Simulation summary

Crystal	Symmetry	measured	Functional	Remark	B/G ratio	P-wave velocity V_P [km s⁻¹]	Shear-wave speed c_s [km s⁻¹]	Debye velocity [km s⁻¹]	Debye temperature [K]	κ_ph,min [W m-1 K-1]
Sc₅Zn₄In	No. 123	-	r2SCAN meta-GGA	metallic, and in good metals electrons carry most of the heat	1.71	5.25	3.01	3.35	372	0.87
HgAs₂	No. 164	-	r²SCAN+rVV10	-	2.27	2.44	1.29	1.44	143	0.31
Pt₇ZnBi₂P₂	No. 139	-	r2SCAN meta-GGA	metallic, and in good metals electrons carry most of the heat	2.98	3.93	1.89	2.13	239	0.61
SrPd3O6	Cmmm	-	r2SCAN meta-GGA	-	2.80	6.17	3.04	3.41	442	1.3
Ba3Rh2MoO9	P63/mmc	-	r2SCAN meta-GGA	-	2.31	5.69	2.98	3.33	417	1.1
La₃Cu₄	No. 63	-	r2SCAN meta-GGA	metallic, and in good metals electrons carry most of the heat	5.01	3.29	1.31	1.48	157	0.42
NbPt₉Sn₂	No. 123	-	r2SCAN meta-GGA	metallic, and in good metals electrons carry most of the heat	3.39	4.23	1.94	2.19	258	0.71
Bi₂MgO₅	No. 63	-	r2SCAN meta-GGA	metallic, and in good metals electrons carry most of the heat	2.63	4.77	2.40	2.69	321	0.86
YAg₄Si₂	No. 65	-	r2SCAN meta-GGA	metallic, and in good metals electrons carry most of the heat	2.47	4.61	2.36	2.65	300	0.75
SrGa₂P₂	No. 166	-	r2SCAN meta-GGA	-	1.35	5.56	3.39	3.75	396	0.86
CuAlTe₂ (copper aluminum ditelluride)	No. 122	Debye temperature = 303 K (chalcopyrite)	r²SCAN+rVV10	-	2.17	4.23	2.26	2.52	250	0.54
Sr₂PtCuP₂	No. 187	-	r2SCAN meta-GGA	metallic, and in good metals electrons carry most of the heat	1.82	4.72	2.66	2.96	317	0.73